Calculated properties

MoAu3P2 (Pccm)
functional: r2SCAN+rVV10
ρ_calc: 11.48 g/cc
formation energy with respect to competing phases: 278 meV/atom
energy of cohesion: 4.10 eV per atom
DOS(E_F): 0.34 per eV per atom

YTiN (P4/nmm)
functional: r²SCAN
formation enthalpy: -1.27 eV per atom

α-AlPO4
functional: the RPA on formation and cohesion (on r2SCAN's orbitals)
formation energy in the random phase approximation: -2.87 eV per atom
RPA cohesive energy: 5.60 eV per atom
lab value: formation enthalpy -1734 kJ/mol (berlinite, hexagonal, 298 K)

W9C (P4/mnc)
functional: r²SCAN
formation enthalpy: 0.23 eV per atom

Er2LuC2 (P3m1)
functional: r²SCAN
volume: 19.7 A^3/atom

LuCo (I41/amd)
functional: r²SCAN
spin polarisation of the current along its most favourable direction: 10 %
max. AM spin splitting: 1.99 eV
average altermagnetic (AM) splitting of opposite-spin bands: 0.289 eV
altermagnetic (AM) stabilisation energy ΔE = min(E_non-AM) − min(E_AM): 36.0 meV per magnetic atom

CoGaTaS5 (C2/m)
functional: r2SCAN+rVV10
ρ_calc: 5.39 g/cc
formation energy with respect to competing phases: 120 meV/atom
energy of cohesion: 4.73 eV per atom
DOS(E_F): 0.32 per eV per atom

K4AgCuGeF12 (I4_1md)
functional: HSE06
average altermagnetic spin splitting (HSE06): 0.147 eV

Ca2Cu2Si (C2/c)
functional: r²SCAN
shear modulus of elasticity: 32 GPa
modulus of elasticity: 82 GPa

CoGaSn2Sb3 (P1)
functional: r2SCAN+rVV10
formation enthalpy: -0.06 eV per atom

Cu2MgGeSe4 (Pc)
functional: r2SCAN+rVV10
shear modulus of elasticity: 24 GPa
modulus of elasticity: 65 GPa

In2SnO5 (P1)
functional: r2SCAN+rVV10
formation energy with respect to competing phases: 37 meV/atom
energy of cohesion: 4.76 eV per atom

Hg2MnF6 (C2/c)
functional: r2SCAN+U+rVV10
maximum atomic magnetic moment μ_max: 3.25 μ_B
volume magnetization μ_0M: 0.00 T
energy gain of the FM state over the most stable alternative spin configuration: -10 meV per magnetic atom

Ga2GeSb (R3m), ISPIN = 1
functional: r2SCAN+rVV10
volume: 25.2 A^3/atom

Ga2TaSe5 (P1)
functional: r2SCAN+rVV10
maximum atomic magnetic moment μ_max: 0.40 μ_B
volume magnetization μ_0M: 0.00 T
energy gain of the FM state over the most stable alternative spin configuration: -38 meV per magnetic atom

Sn2NbSiS6 (P2_1)
functional: r2SCAN+rVV10
net spin moment: 0.00 μB/atom

Mn2O(AsO4) (C2/c)
functional: r2SCAN+U
volume: 12.4 A^3/atom

CaMg2Ga2N4 (Cm)
functional: r²SCAN
formation enthalpy: -0.83 eV per atom

InAlSn3N4 (P3m1)
functional: r2SCAN+rVV10
formation enthalpy: -0.29 eV per atom

AlWO4 (C2/m), (3 1 -1) facet
functional: r²SCAN
surface formation energy: 1.48 J/m²

Tl3HSe2O8 (C2/m)
functional: r²SCAN
theoretical band gap E_g: 4.13 eV

Cu3Sb2 (P4/nmm)
functional: r2SCAN+rVV10
formation enthalpy: 0.09 eV per atom

Ni2PtO4 (Cmmm)
functional: HSE06
average altermagnetic spin splitting (HSE06): 0.095 eV

Li2Ba2O3 (I4/mmm)
functional: HSE06
theoretical E_g^dir: 3.60 eV
theoretical energy gap including spin-orbit interaction: 3.35 eV

Cs2NaLuAl2V8Si14O46 (P1)
functional: r2SCAN+U+rVV10
volume: 13.9 A^3/atom

InTiO3 (P-1)
functional: r2SCAN+U
remark: the magnetic order is undecided
maximum atomic magnetic moment μ_max: 0.68 μ_B
volume magnetization μ_0M: 0.00 T

Rh2TeO6 (P-31m)
functional: HSE06
theoretical E_g^dir: 3.28 eV

Ta2MoN5 (C2)
functional: r²SCAN
formation enthalpy: -0.91 eV per atom

rutile-type ZrO2
functional: r2SCAN+rVV10
ρ_calc: 5.33 g/cc
formation energy with respect to competing phases: 74 meV/atom
energy of cohesion: 7.62 eV per atom
lab value: ZrO2 (baddeleyite, P21/c): density 5.73 g/cm³ (single crystal, approximate, natural mineral); ZrO2 (monoclinic, P21/c): cohesive energy 7.562 eV per atom (0 K)

K4Ag3SnF14 (R-3m)
functional: r²SCAN
ρ_calc: 3.83 g/cc
formation energy with respect to competing phases: 43 meV/atom
energy of cohesion: 3.54 eV per atom

ThHf2Fe9 (R3m)
functional: r2SCAN with spin-orbit coupling, self-consistent
K (self-consistent r2SCAN+SOC): 7.88 MJ/m³
self-consistent r2SCAN magnetic anisotropy energy per magnetic atom: 0.968 meV

ThVO4 (I4_1/amd)
functional: HSE06
net spin moment: 0.00 μB/atom